YLiAu₄ (space group R3m, No. 160) (constrained to the YPdAu₄ lattice) was studied in r2SCAN, where its ρ(300 K) equals 87.5 μΩ·cm.

Within PBEsol, Mo₄Pt₃Ag (space group Cmm2, No. 35) is found to have a ρ(300 K) of 31.2 μΩ·cm.

Within r2SCAN, TaAgPtNi (space group I-4m2) is found to have a ρ(300 K) of 66.8 μΩ·cm.

Ca₂Pd₃Cu (space group R3̄m, No. 166) (constrained to the Ca₂Pd₃Ag lattice) was studied in r2SCAN, where its ρ(300 K) equals 11.8 μΩ·cm.

Within r2SCAN, Y₂PtCu (space group P4/mmm, No. 123) is found to have a ρ(300 K) of 19.7 μΩ·cm.

TiNi₂Ge (space group P6₃/mmc, No. 194) (constrained to the ZrNi₂Ge lattice) was studied in PBEsol, where its ρ(300 K) equals 52.8 μΩ·cm.

TaNb₅ (space group Cmmm, No. 65) was studied in r2SCAN, where its ρ(300 K) equals 23.1 μΩ·cm.

Within PBEsol, ZrTiMo (space group P3m1, No. 156) is found to have a ρ(300 K) of 47.5 μΩ·cm.

dinickel silicide (Ni₂Si) (space group Pmmn, No. 59) was studied in r2SCAN, where its ρ(300 K) equals 11.7 μΩ·cm. Experimentally, Ni2Si (orthorhombic, Pnma) has a resistivity of 25 μΩ cm (approximate).

CuAl7 (space group P4/mmm) was studied in PBEsol, where its ρ(300 K) equals 4.6 μΩ·cm.

Within PBEsol, W3Mo3SnGe (space group R3) is found to have a ρ(300 K) of 17.8 μΩ·cm.

Within PBEsol, Nb₆TaAl (space group Cmmm, No. 65) is found to have a ρ(300 K) of 55.9 μΩ·cm.

Within PBEsol, cubic rhenium trioxide ([111] axis strained uniaxially by +1.5%) is found to have a ρ(300 K) of 5.3 μΩ·cm. Experiment gives unstrained ReO3 (Pm-3m) a resistivity of 10 μΩ cm (300 K).

Within PBEsol, MoRuAl (space group I4mm, No. 107) is found to have a ρ(300 K) of 14.9 μΩ·cm.

Within PBEsol, Cu3Ag (space group I4/mmm) is found to have a ρ(300 K) of 2.1 μΩ·cm.

TiVGeSi₃ (space group C2, No. 5) was studied in PBEsol, where its ρ(300 K) equals 15.1 μΩ·cm.

Within PBEsol, MgZr₃N (space group Pm3̄m, No. 221) is found to have a ρ(300 K) of 28.1 μΩ·cm.

Ti₂ZnAl₃ (space group P6₃/mmc, No. 194) (constrained to the Sc₂ZnAl₃ lattice) was studied in r2SCAN, where its ρ(300 K) equals 57.8 μΩ·cm.

Ti₄C (space group I4₁/amd, No. 141) was studied in PBEsol (remark: doubtful), where its ρ(300 K) equals 151.5 μΩ·cm.

Within r2SCAN, SrPt₃Zn₂ (space group P6/mmm, No. 191) is found to have a ρ(300 K) of 10.0 μΩ·cm.

Within PBEsol, SrIrZn₂ (space group R3m, No. 160) is found to have a ρ(300 K) of 31.0 μΩ·cm.

CaIr₂SiGe (space group I4mm, No. 107) was studied in PBEsol, where its ρ(300 K) equals 13.7 μΩ·cm.

HfZnGa₂ (space group P4/mmm, No. 123) was studied in r2SCAN, where its ρ(300 K) equals 8.4 μΩ·cm.

TiIr6Rh (space group Fm-3m) was studied in PBEsol, where its ρ(300 K) equals 8.2 μΩ·cm.

LaTi₂Ge₄ (space group I4/mmm, No. 139) was studied in r2SCAN, where its ρ(300 K) equals 56.6 μΩ·cm.

Within PBEsol, ZrRhPdAl (space group I4̄m2, No. 119) (remark: doubtful) is found to have a ρ(300 K) of 48.0 μΩ·cm.

Within r2SCAN, Ba₄CuZn (space group P4/mmm, No. 123) (constrained to the Ba₄AgZn lattice) is found to have a ρ(300 K) of 79.4 μΩ·cm.

ZrTi₂Ga₄ (space group I4/mmm, No. 139) was studied in PBEsol, where its ρ(300 K) equals 35.3 μΩ·cm.

BaSrCuAg (space group F4̄3m, No. 216) (constrained to the BaSrPdAg lattice) was studied in PBEsol, where its ρ(300 K) equals 27.8 μΩ·cm.

HfZr₂ (space group I4/mmm, No. 139) was studied in r2SCAN, where its ρ(300 K) equals 39.8 μΩ·cm.

Within r2SCAN, Mg₃Au₂In (space group P4/mmm, No. 123) is found to have a ρ(300 K) of 7.8 μΩ·cm.

Zr₂CdC (space group P6₃/mmc, No. 194) (constrained to the Zr₂InC lattice) was studied in PBEsol, where its ρ(300 K) equals 40.6 μΩ·cm.